[PBEsol] fcc Cu Σ3(111)[1-10] symmetrical tilt grain boundary with Ca solute, one impurity atom per 0.66 nm² (remark: the same calculation in r2SCAN missed its lab check): energy change on moving the solute from a substitutional site in bulk Cu to the most stable segregation site = 0.05 eV
[r²SCAN] In segregant at the Ta-terminated Cu(111)/WC-type TaN(0001) coincidence interface, most stable interstitial site that displaces no host atom, one solute atom per 0.66 nm², matched at 4:3 surface cells, rotated by 30°, TaN strained by -0.6% and -0.6% (remark: not checked against measurements; an idealized interface, with no sites tried inside the TaN): ΔE_seg (bulk Cu substitutional reference, negative = exothermic segregation) = 1.22 eV
[r²SCAN] tungsten segregated at the Cu(111)∥C-terminated 3C-SiC(-1-1-1) coincidence interface, solute occupying an Cu site 0.8 Å from the interface plane, one per 0.72 nm², surface cells matched 13:9, rotated by 13.9°, SiC strained -1.4% and -1.4% (remark: not checked against measurements; an idealized interface, with no sites tried inside the SiC): ΔE_seg (bulk Cu substitutional reference, negative = exothermic segregation) = -0.40 eV
[r²SCAN] Y at the coincidence interface of Cu(111) with N-terminated TiN(111), substituting for Cu 0.6 Å from the interface plane, one solute atom per 0.66 nm², matched at 4:3 surface cells, rotated by 30°, TiN strained by -2.4% and -2.4% (remark: not checked against measurements; an idealized interface, with no sites tried inside the TiN; may depend strongly on the coverage; the two sides sheared, so it depends on the coverage): ΔE_seg (bulk Cu substitutional reference, negative = exothermic segregation) = -2.36 eV
[r²SCAN] As segregant at the coincidence interface between Cu(111) and β-Si3N4(0001), on the most open Cu position, 1 solute per 0.50 nm², 9:1 surface-cell ratio, 0° in-plane rotation, Si3N4 under -0.3% and -0.3% strain (remark: not checked against measurements; an idealized interface, with no sites tried inside the Si3N4): ΔE_seg (bulk Cu substitutional reference, negative = exothermic segregation) = -0.56 eV